Computed values

compound	symmetry	system	functional	atomic volume [Å³ per atom]
HfPtNi₄	F4̄3m, #216	-	PBEsol	12.3
CrMoB₃	Amm2, #38	1 + 1 superlattice	MACE-MPA-0 (machine-learned potential)	8.7
Ni₂C	P6₃/mmc, #194	-	SevenNet-0 (machine-learned potential)	9.4
SrCaF4	P4/mmm	1 + 1 superlattice	LDA	13.8